Simulation summary

compound, symmetry, method, atomic volume [Å3/atom]
orthorhombic Pd3LiH4, Pbam, DFT (r2SCAN), 8.9
hexagonal Pb4HgPd3Na, P6/mmm, DFT (r2SCAN), 25.0
trigonal MgTl2Te2, P-3m1, r²SCAN+rVV10, 31.8
tetragonal CrTa4Si3, I4/mcm, DFT (r2SCAN), 15.1
Y4AsSe3, P63/mmc, DFT-PBEsol, 23.7
tetragonal GaInAg2Te4, I-42m, HSE06+D3, 30.7
trigonal Sn2SrSb2, P-3m1, r²SCAN+rVV10, 34.2
Ti6Ge2N9, R-3m, DFT (r2SCAN), 10.3